Calculated properties

We ran r²SCAN+D3(BJ) on 6R-TaSe2 (ε_biax = -0.5% in the (0001) plane) and found that its average DOS within approximately ±0.2 eV of the Fermi level is 0.594 states/eV per atom, its strain energy is 0.692 meV/atom and its avg. in-plane stress (+ = tension) is -1.028 GPa.
We ran r²SCAN+SOC on erbium aluminum silicide (ErAlSi2) (space group No. 164) and found that its net magnetization is 0.7 μB/atom.